Simulation summary

Calculations on V_As close to the interface of Al2O3 and As-terminated In0.5Ga0.5As(001) (depth 6.8 Å into In0.5Ga0.5As from interface 1 (top As-terminated In0.5Ga0.5As(001)/Al2O3 interface), bonded to 2 Ga and 2 In) with HSE06 hybrid DFT (remark: one site in one model; one charge is only metastable; the defect moves or rebonds away from this site; includes a wider rearrangement of the stack; not converged with the cell's size; this method missed its lab check) yield a (-2/-3) charge transition level above the VBM of In0.5Ga0.5As of 0.73 eV, an Ec − E(-2/-3), In0.5Ga0.5As of -0.21 eV, a (-2/-3) charge transition level above the a-Al2O3 VBM of 4.79 eV and an EC − Et (-2/-3, a-Al2O3) of 0.65 eV. Calculations on a P vacancy near the interface of pseudomorphic In0.5Ga0.5As on InP(001) (2.3 Å into the InP from interface 1) with HSE06 hybrid DFT (remark: one site in one model; one charge is only metastable; this method missed its lab check) yield a (+3/+2) charge transition level above the VBM of In0.5Ga0.5As of -0.01 eV, a (+3/+1) charge transition level above the VBM of In0.5Ga0.5As of -0.24 eV, a (+2/+1) charge transition level above the VBM of In0.5Ga0.5As of -0.48 eV, a (+1/0) charge transition level above the VBM of In0.5Ga0.5As of 0.67 eV and a (+1/-1) charge transition level above the VBM of In0.5Ga0.5As of 0.59 eV.